Calculated properties

Task: estimate the GLLB-SC result for Ba₂Cd₄P₂SbAs [I4mm].
Answer: directional harmonic mean hole mass ⟨1/mh*⟩⁻¹ 0.362 m_e

Q: What does r²SCAN+rVV10 give for Ge₂NiF₆ [P-3] (remark: doubtful)?
A: The directional harmonic mean hole mass ⟨1/mh*⟩⁻¹ is 3.195 m_e.